Calculated properties

With DD-PBE0 on HSE06 geometries, we obtain for Zn on Si's site in 4H-SiC [P63mc] (4H polytype, charge 0, spin 1, on the hexagonal site of Si, about Cs symmetry, nucleus: C with 4 Si at 1.89 to 1.90 Å, 5.43 Å from the atom with the most spin, mean of 2 alike) a carbon-13 contact hyperfine coupling of 4.30 MHz, a b(¹³C) (where A∥ = a + 2b) of 4.24 MHz and a spin density integrated over the atom's Voronoi cell of 0.074 electrons.